Pollmann-Büttner model on r2SCAN+rVV10, with the ions' screening gives Sr2H2Te in I4/mmm a binding energy of the direct exciton including lattice screening of 0.0538 eV and a direct exciton radius aX (lattice polarisation included) of 12.7 Å.
r2SCAN+U gives CrF3 in R-3c a crystallographic density Dx of 3.86 g/cm^3. Measurements on it find a density of 3.8 g/cm³ (rhombohedral).
a fit to the RPA's screening (on r2SCAN's bands) predicts that MgCdTeSe in R3m has an inverse screening length of 1.13 Å⁻¹.
DFT (PBEsol) gives Fe6Si2B in P-62m a mean spin polarization of the phonon-limited electrical conductivity of 86 %, a maximum spin polarization of the phonon-limited current over all directions of 88 %, a magnitude of the mean spin polarization P of the phonon-limited conductivity of 86 % and a phonon-limited resistivity along the most conductive direction at 300 K of 18.68 μΩ cm.